Simulation summary

We ran B3LYP-D4/C-PCM with no outer waters on [Ga(C₆H₅O₇)(H₂O)₃]⁰(aq) (octahedral, singlet, ligand bound by 1 alcohol O and 2 carboxyl O, protonated at carboxyl O; ligand, in any protonation state: citrate) and found that its largest harmonic vibrational wave number ν̃ is 3801 1/cm.